DFT results

Calculations on the magnesium boride Mg₂B [P3̄m1] with DFT-PBEsol yield a softest optical mode frequency at q = 0 (negative if unstable) of 75.88 cm^-1.
Calculations on LiGaSSe [I2₁2₁2₁] with DFT-HSE06 yield a calculated minimum direct band gap of 3.698 eV and a mh* (harmonic average over directions) of 0.570 m₀.
With DFT-HSE06, we obtain for the barium lanthanum zinc silicide BaLaZn₂Si₂ [P3̄m1] a calculated E_gap of 0.00 eV.
Calculations on YPd₂Ga intermetallic [Fm3̄m] with r2SCAN-L yield a density of states N(E) averaged over approximately EF ± 0.2 eV of 0.513 states/eV per atom and a mean Fermi velocity ⟨vF⟩ of 6.545 10⁵ m/s.
Calculations on TiMo₃ intermetallic [Cmcm] with DFT-HSE06 (remark: doubtful: it includes the strain energy of another functional's geometry) yield a ΔHf of -0.07 eV atom⁻¹.
With DFT-r2SCAN, we obtain for TiMnRhSn intermetallic [F4̄3m] a softest optical mode frequency at q = 0 (negative if unstable) of 213.0 cm^-1.
Calculations on the rubidium vanadium fluoride Rb₂VF₄ [I4/mmm] (-1% biaxial strain in the (001) plane) with DFT-r2SCAN yield an atomic volume of 16.8 Å³/atom.
With DFT-r2SCAN, we obtain for titania [Pmmn] (remark: doubtful) an average κL at 300 K of 14.92 W/m-K and an isotopically pure lattice thermal conductivity κ_pure at 300 K, averaged over x, y and z of 15.01 W/m-K. As measured, TiO2 (phase not stated) has a thermal conductivity of 8.4 W/(m K) (ceramic, 300 K, 2% porosity).